bixbyite indium oxide, complex of zinc substituting for indium and a missing oxygen atom
functional: r2SCAN
lowest total energy found for defects 4.78 Å apart minus that of the nearest pair in the +1 charge state: 0.72 eV
lowest total energy found for defects 4.98 Å apart minus that of the nearest pair in the +1 charge state: 0.49 eV

2H-tungsten diselenide, complex of niobium substituting for tungsten and phosphorus substituting for selenium
functional: r2SCAN
lowest total energy found for defects 4.14 Å apart minus that of the nearest pair in the -2 charge state: -0.30 eV
lowest total energy found for defects 4.81 Å apart minus that of the nearest pair in the -2 charge state: -0.54 eV
lowest total energy found for defects 5.28 Å apart minus that of the nearest pair in the -2 charge state: -0.33 eV

cubic boron nitride, complex of carbon substituting for nitrogen and a missing nitrogen atom
functional: r2SCAN
remark: C_N–v_N can rearrange into a lower defect
lowest total energy found for defects 3.61 Å apart minus that of the nearest pair in the +2 charge state: 0.73 eV

α-Al2O3 [R-3c], Ca on Al's site next to Zn on Al's site
functional: r2SCAN
lowest total energy found for defects 3.85 Å apart minus that of the nearest pair in the -2 charge state: -0.22 eV

wurtzite gallium nitride [P63mc], complex of germanium substituting for gallium and sulfur substituting for nitrogen
functional: r2SCAN
lowest total energy found for defects 3.23 Å apart minus that of the nearest pair in the +2 charge state: -0.22 eV
lowest total energy found for defects 3.73 Å apart minus that of the nearest pair in the +2 charge state: -0.34 eV
lowest total energy found for defects 3.74 Å apart minus that of the nearest pair in the +2 charge state: -0.36 eV
lowest total energy found for defects 4.54 Å apart minus that of the nearest pair in the +2 charge state: -0.42 eV

m-hafnium oxide, complex of tungsten substituting for hafnium and a missing hafnium atom
functional: r2SCAN
remark: W_Hf–v_Hf can rearrange into a lower defect
lowest total energy found for defects 4.54 Å apart minus that of the nearest pair in the -2 charge state: 1.13 eV

disilicon dinitride oxide [Cmc21], complex of aluminum substituting for silicon and a missing oxygen atom
functional: r2SCAN
lowest total energy found for defects 3.34 Å apart minus that of the nearest pair in the +1 charge state: 0.53 eV
lowest total energy found for defects 3.69 Å apart minus that of the nearest pair in the +1 charge state: 0.53 eV
lowest total energy found for defects 3.76 Å apart minus that of the nearest pair in the +1 charge state: 0.60 eV
lowest total energy found for defects 4.0 Å apart minus that of the nearest pair in the +1 charge state: 0.66 eV

zinc-blende AlAs [F-43m], Be on Al's site next to Be on Al's site
functional: r2SCAN
lowest total energy found for defects 5.68 Å apart minus that of the nearest pair in the -2 charge state: -0.13 eV

monoclinic ZrO2 [P21/c], C on O's site next to Sc on Zr's site
functional: r2SCAN
lowest total energy found for defects 3.88 Å apart minus that of the nearest pair in the -3 charge state: -0.37 eV
lowest total energy found for defects 4.05 Å apart minus that of the nearest pair in the -3 charge state: -0.33 eV
lowest total energy found for defects 4.27 Å apart minus that of the nearest pair in the -3 charge state: -0.37 eV
lowest total energy found for defects 4.4 Å apart minus that of the nearest pair in the -3 charge state: -0.41 eV
lowest total energy found for defects 4.47 Å apart minus that of the nearest pair in the -3 charge state: -0.36 eV
lowest total energy found for defects 4.52 Å apart minus that of the nearest pair in the -3 charge state: -0.31 eV

diamond cubic Si [Fd-3m], B on Si's site next to Ga on Si's site
functional: r2SCAN
lowest total energy found for defects 3.85 Å apart minus that of the nearest pair in the -2 charge state: -0.13 eV
lowest total energy found for defects 4.52 Å apart minus that of the nearest pair in the -2 charge state: -0.15 eV
lowest total energy found for defects 5.45 Å apart minus that of the nearest pair in the -2 charge state: -0.20 eV

rhombohedral LaAlO3 [R-3c], vacancy of O next to a vacancy of O
functional: r2SCAN
lowest total energy found for defects 5.37 Å apart minus that of the nearest pair in the +4 charge state: 0.15 eV

hafnium silicate [I41/amd], complex of boron substituting for silicon and lanthanum substituting for hafnium
functional: r2SCAN
lowest total energy found for defects 4.65 Å apart minus that of the nearest pair in the -2 charge state: 0.13 eV

2H-tungsten disulfide, complex of nitrogen substituting for sulfur and oxygen substituting for sulfur
functional: r2SCAN
lowest total energy found for defects 4.44 Å apart minus that of the nearest pair in the -1 charge state: 0.09 eV
lowest total energy found for defects 4.74 Å apart minus that of the nearest pair in the -1 charge state: 0.12 eV

4H-SiC [P63mc], B on C's site next to P on C's site
functional: r2SCAN
lowest total energy found for defects 4.35 Å apart minus that of the nearest pair in the 0 charge state: 0.15 eV
lowest total energy found for defects 4.36 Å apart minus that of the nearest pair in the 0 charge state: 0.13 eV

wurtzite aluminum nitride [P63mc], complex of yttrium substituting for aluminum and zinc substituting for aluminum
functional: r2SCAN
lowest total energy found for defects 4.37 Å apart minus that of the nearest pair in the -1 charge state: 0.01 eV

diamond-cubic germanium, complex of a boron substitutional and a tin substitutional
functional: r2SCAN
lowest total energy found for defects 4.01 Å apart minus that of the nearest pair in the -1 charge state: 0.10 eV
lowest total energy found for defects 4.71 Å apart minus that of the nearest pair in the -1 charge state: 0.15 eV
lowest total energy found for defects 5.68 Å apart minus that of the nearest pair in the -1 charge state: 0.13 eV